(101)-oriented alpha-cristobalite SiO2 with 4.9 Q3 Si-OH surface sites per nm², band of the Si-O stretch of O bonded to Mo and Si (mixed with the symmetric Mo-O stretch of O bonded to Mo; Mo-O stretch of O bonded to Mo and Si; one mode per cell) at the reacting site after the step O-SiMe3* + MoO2Cl2 → O-MoO2Cl* + SiMe3Cl (earlier: SiMe3(NMe2) binds at O-H and loses NMe2 as HNMe2), 1.6 nm² surface cell
functional: rev-vdW-DF2
remark: such values missed their lab check in r2SCAN+rVV10; the product may have lower forms
harmonic wavenumber: 1023 cm-1